According to DFT (LDA), iridium substituting for rhodium in NbPdPtRh in I-4m2 (20% Ir) has a DOS within ~0.4 eV of E_F of 0.697 states/eV per atom.

At the DFT-r2SCAN level, lithium substituting for palladium in Al3GePd3Pt in R3 (1 in 12) shows a substitutional energy of 1.12 eV.

At the DFT-r2SCAN level, yttrium substituting for strontium in Bi2O6Sr in P-31m (1 in 6) shows a lattice parameter a of 5.594 Å, a c-axis lattice parameter of 5.225 Å, an average distance from the impurity site to the 6 nearest atoms of 2.378 Å and a change in average atomic volume of -1.815 %.

At the DFT-PBEsol level, Hg substituting for Ga (4-fold site) in La2Pd4Ga3Si in C222 (1 in 9) shows a substitutional energy of 1.02 eV.

According to r2SCANh, neutral indium on the scandium site in InScSe2 in R-3m (28-atom cell) has a calculated maximum gap around the Fermi energy of 0.453 eV and a calculated energy gap between occupied and unoccupied states of 0.453 eV.

At the DFT-PBEsol level, Nb substituting for S in BaMgS2O8 in R-3 (1 in 8) shows a substitutional energy of 0.17 eV.

At the vdW-DF3-opt1 level, ordered Hf0.6Zr0.4C in I4/mmm (remark: doubtful: it includes the strain energy of another functional's geometry) shows a formation energy per atom of -1.04 eV atom⁻¹.

At the DFT-r2SCAN level, cobalt substituting for silicon in pentatitanium trisilicide in P63/mcm (1 in 12) shows a DOS within ~0.4 eV of E_F of 0.734 states/eV per atom.

According to DFT-r2SCAN, aluminum substituting for nickel (11-fold site) in Ni2Sn in P63/mmc (1 in 24) has a substitutional energy of 0.89 eV.

According to DFT-HSE06, the (0 1 0) surface plane of ordered Cd0.2Hg0.2Zn0.6Te in Cm (4.4 Å film) has a calculated lowest direct band-gap energy E_dir of 2.766 eV.

According to PET-MAD-S 1.6 (machine-learned potential), S2Sc4Ta in Cmcm has a compression modulus of 82 GPa.

At the r2SCAN+D3(BJ)-ATM level, a neutral Ir vacancy in NaCaIrH6 in F-43m (72-atom cell, from the pure elements) shows a ΔE_f of 9.41 eV.

According to DFT-HSE06, GaGe3In4Zn4 in P1 has a formation energy per atom of 0.13 eV atom⁻¹.

According to DFT-PBEsol, ordered Y2Co2In0.5Ga0.5 in P4/m has a formation energy per atom of -0.31 eV atom⁻¹.

At the DFT-HSE06 level, neutral tin on the titanium site in SnTiV2 in P42/mmc (32-atom cell) shows a DOS within ~0.4 eV of E_F of 0.767 states/eV per atom.

At the MS2 level, As8Ge3Hg2Mg2Pb in C2 (remark: doubtful: it includes the strain energy of another functional's geometry) shows a formation energy per atom of -0.10 eV atom⁻¹.

According to DFT-PBEsol, Sc2SbTe in R-3m has a compression modulus of 70 GPa.

According to SevenNet-0 (machine-learned potential), HoNi2B2C in I4/mmm has a formation energy per atom of -0.56 eV atom⁻¹.

At the PET-OMat-S (machine-learned potential) level, Sc2Pd2Pt2Zn3 in Cm shows a formation energy per atom of -0.80 eV atom⁻¹.

According to HSE12, indium substituting for tin (4-fold site) in GaSn3Sr2Zn4 in P-4m2 (1 in 12) has a DOS within ~0.4 eV of E_F of 0.205 states/eV per atom.

According to DFT-r2SCAN, palladium substituting for gold (12-fold site) in AgAu4Cu2 in Pbam (1 in 16) has a substitutional energy of -0.20 eV.

At the DFT-HSE06 level, the (010) surface of SrCa3Zn in Cm (8.2 Å film) shows a DOS within ~0.2 eV of E_F of 1.020 states/eV per atom.

At the vdW-DF2 level, Fe2CoNi in Pmmm shows a DOS within ~0.2 eV of E_F of 0.945 states/eV per atom, a mean Fermi speed of 3.085 10⁵ m/s, a spin polarisation in the vicinity of the Fermi level of -58.03 % and a maximum local spin moment of 2.570 Bohr magnetons.

At the DFT-r2SCAN level, AlFeGa in I4mm shows a lattice parameter a of 3.014 Å, a c-axis lattice parameter of 8.262 Å, a density of 6.751 g/cm³, a mean nearest-neighbor separation of 2.490 Å and a minimum nearest-neighbour distance of 2.485 Å.